First-principles data

At the DFT-PBEsol level, intermetallic MoFeIr₂ [Pmmm] (on the lattice of CrFeIr2) shows a Poisson's ratio (Hill) of 0.285, a longitudinal sound velocity vl (polycrystalline) of 6.333 km s⁻¹, a shear sound speed (polycrystalline) of 3.473 km s⁻¹ and a Debye temperature derived from elastic moduli of 494.4 K. According to DFT-PBEsol, the yttrium gallium oxide Y₃GaO [Pm3̄m] has a Poisson's ratio (Hill) of 0.255, a longitudinal sound velocity vl (polycrystalline) of 5.325 km s⁻¹, a shear sound speed (polycrystalline) of 3.052 km s⁻¹ and a Debye temperature derived from elastic moduli of 371.9 K. At the DFT-r2SCAN level, intermetallic Zr₅W₂ [R3̄m] shows a Poisson's ratio (Hill) of 0.344, a longitudinal sound velocity vl (polycrystalline) of 4.230 km s⁻¹, a shear sound speed (polycrystalline) of 2.063 km s⁻¹ and a Debye temperature derived from elastic moduli of 251.2 K. According to DFT-PBEsol, the tin zinc sulfide Sn₃ZnS₄ [Pm3̄m] has a Poisson's ratio (Hill) of 0.309, a longitudinal sound velocity vl (polycrystalline) of 4.435 km s⁻¹, a shear sound speed (polycrystalline) of 2.333 km s⁻¹ and a Debye temperature derived from elastic moduli of 277.9 K. At the DFT-r2SCAN level, NbGe₂O₆ [P3̄1m] shows a Poisson's ratio (Hill) of 0.282, a longitudinal sound velocity vl (polycrystalline) of 8.300 km s⁻¹, a shear sound speed (polycrystalline) of 4.573 km s⁻¹ and a Debye temperature derived from elastic moduli of 700.2 K. At the DFT-PBEsol level, intermetallic Cu₃Mg [Pm3̄m] shows a Poisson's ratio (Hill) of 0.320, a longitudinal sound velocity vl (polycrystalline) of 5.013 km s⁻¹, a shear sound speed (polycrystalline) of 2.579 km s⁻¹ and a Debye temperature derived from elastic moduli of 366.6 K. At the DFT-r2SCAN level, Rb2NbI6 [Fm-3m] shows a Poisson's ratio (Hill) of 0.294, a longitudinal sound velocity vl (polycrystalline) of 2.088 km s⁻¹, a shear sound speed (polycrystalline) of 1.128 km s⁻¹ and a Debye temperature derived from elastic moduli of 107.6 K. According to DFT-PBEsol, Y6In2O [Fm-3m] has a Poisson's ratio (Hill) of 0.261, a longitudinal sound velocity vl (polycrystalline) of 4.454 km s⁻¹, a shear sound speed (polycrystalline) of 2.534 km s⁻¹ and a Debye temperature derived from elastic moduli of 289.7 K. At the vdW-DF-cx level, Ga₂Se₂S [R3m] shows a Poisson's ratio (Hill) of 0.308. At the HSE03+SOC level, BeCu3Te4 [P-43m] shows a Poisson's ratio (Hill) of 0.392, a longitudinal sound velocity vl (polycrystalline) of 3.489 km s⁻¹, a shear sound speed (polycrystalline) of 1.472 km s⁻¹ and a Debye temperature derived from elastic moduli of 170.5 K. Experiment gives Sb (R-3m) a Poisson's ratio of 0.33 (293 K). At the vdW-DF level, antimony (Sb) [C2/m] (remark: doubtful) shows a Poisson's ratio (Hill) of 0.262. According to DFT-r2SCAN, A15 Zr₃Sn [Pm3̄n] has a Poisson's ratio (Hill) of 0.318, a longitudinal sound velocity vl (polycrystalline) of 4.754 km s⁻¹, a shear sound speed (polycrystalline) of 2.455 km s⁻¹ and a Debye temperature derived from elastic moduli of 290.4 K. According to DFT-r2SCAN, intermetallic ZrIr₃Ga₂ [P4/mmm] (at 5 GPa) has a Poisson's ratio (Hill) of 0.328, a longitudinal sound velocity vl (polycrystalline) of 5.083 km s⁻¹, a shear sound speed (polycrystalline) of 2.571 km s⁻¹ and a Debye temperature derived from elastic moduli of 350.0 K. At the WC level, intermetallic LiCu₃ [Pm3̄m] (on the lattice of AuCu3) shows a Poisson's ratio (Hill) of 0.296, a longitudinal sound velocity vl (polycrystalline) of 3.795 km s⁻¹, a shear sound speed (polycrystalline) of 2.043 km s⁻¹ and a Debye temperature derived from elastic moduli of 289.6 K. At the DFT-HSE06 level, La₄NbAs₂Te [P2/m] shows a Poisson's ratio (Hill) of 0.308, a longitudinal sound velocity vl (polycrystalline) of 3.813 km s⁻¹, a shear sound speed (polycrystalline) of 2.007 km s⁻¹ and a Debye temperature derived from elastic moduli of 213.3 K. At the DFT-r2SCAN level, the scandium manganese germanide ScMnGe [Pnma] (remark: not the ground state) shows a Poisson's ratio (Hill) of 0.203, a longitudinal sound velocity vl (polycrystalline) of 5.756 km s⁻¹, a shear sound speed (polycrystalline) of 3.513 km s⁻¹ and a Debye temperature derived from elastic moduli of 444.0 K. At the DFT-PBEsol level, the potassium calcium tantalum oxide KCaTa₂O₆ [Fm3̄m] (on the lattice of KBaTa2O6) shows a Poisson's ratio (Hill) of 0.268, a longitudinal sound velocity vl (polycrystalline) of 6.690 km s⁻¹, a shear sound speed (polycrystalline) of 3.769 km s⁻¹ and a Debye temperature derived from elastic moduli of 529.4 K. According to DFT-r2SCAN, intermetallic TiMoCo₆ [Fm3̄m] has a Poisson's ratio (Hill) of 0.257, a longitudinal sound velocity vl (polycrystalline) of 7.106 km s⁻¹, a shear sound speed (polycrystalline) of 4.065 km s⁻¹ and a Debye temperature derived from elastic moduli of 602.1 K. At the DFT-r2SCAN level, intermetallic CoPt₂Cu₃ [Pmmm] shows a Poisson's ratio (Hill) of 0.341, a longitudinal sound velocity vl (polycrystalline) of 4.579 km s⁻¹, a shear sound speed (polycrystalline) of 2.248 km s⁻¹ and a Debye temperature derived from elastic moduli of 321.0 K. At the DFT-PBEsol level, MgZr3N [Pm-3m] shows a Poisson's ratio (Hill) of 0.271, a longitudinal sound velocity vl (polycrystalline) of 6.380 km s⁻¹, a shear sound speed (polycrystalline) of 3.579 km s⁻¹ and a Debye temperature derived from elastic moduli of 452.4 K. According to DFT-PBEsol, Hf7Te [Fm-3m] has a Poisson's ratio (Hill) of 0.308, a longitudinal sound velocity vl (polycrystalline) of 3.666 km s⁻¹, a shear sound speed (polycrystalline) of 1.930 km s⁻¹ and a Debye temperature derived from elastic moduli of 232.7 K. According to DFT (LDA), Ba2MgSeO6 [Fm-3m] has a Poisson's ratio (Hill) of 0.246, a longitudinal sound velocity vl (polycrystalline) of 6.323 km s⁻¹, a shear sound speed (polycrystalline) of 3.672 km s⁻¹ and a Debye temperature derived from elastic moduli of 527.1 K. According to GAM, Mg₄Se₃S [P4̄3m] has a Poisson's ratio (Hill) of 0.308, a longitudinal sound velocity vl (polycrystalline) of 4.940 km s⁻¹, a shear sound speed (polycrystalline) of 2.602 km s⁻¹ and a Debye temperature derived from elastic moduli of 291.4 K. According to DFT-HSE06, Hf6WSi [Pm-3] has a Poisson's ratio (Hill) of 0.430, a longitudinal sound velocity vl (polycrystalline) of 3.272 km s⁻¹, a shear sound speed (polycrystalline) of 1.150 km s⁻¹ and a Debye temperature derived from elastic moduli of 142.6 K.